Calculated properties

SevenNet-0 (machine-learned potential) run on Si2N2O [Cmc21], +2.4% shear strain between [100] and [010] finished: strain-induced change in total energy = 1.587 meV/atom, shear stress = 1.740 GPa
PET-OMat-S (machine-learned potential) run on CaMgCo4 [F-43m], +1.5% uniaxial strain along [001] finished: strain-induced change in total energy = 0.657 meV/atom, uniaxial stress (tension positive) = 0.960 GPa
CHGNet 0.3.0 (machine-learned potential) run on A15 V₃Sn [Pm3̄n], -0.5% biaxial strain in the (111) plane finished: strain-induced change in total energy = 0.213 meV/atom, average in-plane stress (σ_xx + σ_yy)/2 (tensile > 0) = -0.518 GPa
MACE-MPA-0 (machine-learned potential) run on Zn₃In₂Se₆ [R3], +1.5% uniaxial strain along [11-20] finished: strain-induced change in total energy = 0.976 meV/atom, uniaxial stress (tension positive) = 0.784 GPa
MACE-MPA-0 (machine-learned potential) run on dolomite-type MgCdC2O6 [R-3], -1.5% uniaxial strain along [11-20] finished: strain-induced change in total energy = 1.127 meV/atom, uniaxial stress (tension positive) = -2.230 GPa
r2SCAN run on L10 CoPt [P4/mmm], -2.25% biaxial strain in the (001) plane, other dimensions held (remark: doubtful) finished: strain-induced change in total energy = 25.52 meV/atom
PET-OMat-S (machine-learned potential) run on BaSrTiRuO₆ [F4̄3m], +4.5% uniaxial strain along [111] finished: strain-induced change in total energy = 17.48 meV/atom, uniaxial stress (tension positive) = 9.739 GPa
r2SCAN run on rhombohedral Ba₂BiTaO₆, +3.6% shear strain between [1-100] and [0001] finished: strain-induced change in total energy = 2.306 meV/atom, shear stress = 1.643 GPa
MACE-MPA-0 (machine-learned potential) run on Cd₆S₂Se₃Te [Cm], +0.8% biaxial strain in the (001) plane finished: strain-induced change in total energy = 0.615 meV/atom, average in-plane stress (σ_xx + σ_yy)/2 (tensile > 0) = 0.409 GPa
rVV10 run on CdTeMoO₆ [P4̄2₁m], +2% uniaxial strain along [110] finished: strain-induced change in total energy = 1.877 meV/atom, uniaxial stress (tension positive) = 2.053 GPa
PET-MAD-S 1.6 (machine-learned potential) run on Na₂Al₂As₃ [P2₁/c], +2.4% biaxial strain in the (010) plane, other dimensions held finished: strain-induced change in total energy = 6.489 meV/atom, average in-plane stress (σ_xx + σ_yy)/2 (tensile > 0) = 1.784 GPa
PET-OMAD-S (machine-learned potential) run on Hf₄Nb₄Mo [I4/mmm], +2.4% uniaxial strain along [100], other dimensions held finished: strain-induced change in total energy = 4.868 meV/atom, uniaxial stress (tension positive) = 3.436 GPa
SevenNet-0 (machine-learned potential) run on bunsenite (nickel oxide), -0.8% biaxial strain in the (001) plane (remark: not the ground state) finished: strain-induced change in total energy = 1.008 meV/atom, average in-plane stress (σ_xx + σ_yy)/2 (tensile > 0) = -2.161 GPa
PET-MAD-S 1.6 (machine-learned potential) run on WAs₂ (tungsten diarsenide) [C2/m], +1.2% biaxial strain in the (100) plane finished: strain-induced change in total energy = 3.449 meV/atom, average in-plane stress (σ_xx + σ_yy)/2 (tensile > 0) = 2.748 GPa
PBEsol run on rhombohedral bismuth [R3̄m], -0.75% uniaxial strain along [11-20] finished: strain-induced change in total energy = 0.327 meV/atom, uniaxial stress (tension positive) = -0.381 GPa
PET-MAD-S 1.6 (machine-learned potential) run on orthorhombic indium vanadate, +1% biaxial strain in the (001) plane finished: strain-induced change in total energy = 1.514 meV/atom, average in-plane stress (σ_xx + σ_yy)/2 (tensile > 0) = 1.770 GPa